First-principles data

DFT-PBEsol predicts that AgGaTe$_2$ (silver gallium telluride) in P$\bar{4}$m2, no. 115 (remark: without LO-TO splitting) has a highest zone-center phonon of 215 cm-1.

r²SCAN+D3(BJ) predicts that Br2 Ga1 I1 in P$\bar{1}$, no. 2 (at 6 GPa) (remark: without LO-TO splitting) has a highest zone-center phonon of 329 cm-1.

rVV10 gives Hf1 S5 Se1 Sn2 in Cm, no. 8 (uniaxial [001] strain of -1.5%) (remark: without LO-TO splitting) a highest zone-center phonon of 310 cm-1.

DFT-r2SCAN predicts that Ca1 Fe1 Ge2 Mn1 in I$\bar{4}$m2, no. 119 (remark: without LO-TO splitting) has a highest zone-center phonon of 255 cm-1.

PET-OMat-S (machine-learned potential) predicts that Ba1 N2 Si1 in I$\bar{4}$2d, no. 122 (+0.8% (110) biaxial strain) (remark: without LO-TO splitting) has a highest zone-center phonon of 929 cm-1.

PET-OMat-S (machine-learned potential) predicts that Hf1 N3 Ru1 Zr1 in P3m1, no. 156 (remark: without LO-TO splitting) has a highest zone-center phonon of 544 cm-1.

DFT-PBEsol gives LaS$_2$ (lanthanum disulfide) in C2/m, no. 12 (remark: without LO-TO splitting) a highest zone-center phonon of 412 cm-1.

DFT-r2SCAN gives Mg2Sc2Ni in I4/mmm (+1% biaxial strain in the (001) plane) (remark: without LO-TO splitting) a highest zone-center phonon of 282 cm-1.

DFT-PBEsol gives Cd1 Mg2 O8 Pt2 Zn1 in Imm2, no. 44 (uniaxial ε_[010] = +1%, ε$_⊥$ = 0) (remark: without LO-TO splitting) a highest zone-center phonon of 658 cm-1.

DFT-PBEsol predicts that ordered Mg$_{0.5}$Zn$_{0.5}$O in P$\bar{3}$m1, no. 164 (at 10 GPa) (remark: without LO-TO splitting) has a highest zone-center phonon of 685 cm-1.

DFT-r2SCAN gives Ge1 Ni3 in P6$_3$/mmc, no. 194 (remark: without LO-TO splitting) a highest zone-center phonon of 302 cm-1.

DFT-PBEsol gives Cd2 Hg1 S2 Te1 in P3m1, no. 156 (remark: without LO-TO splitting) a highest zone-center phonon of 284 cm-1.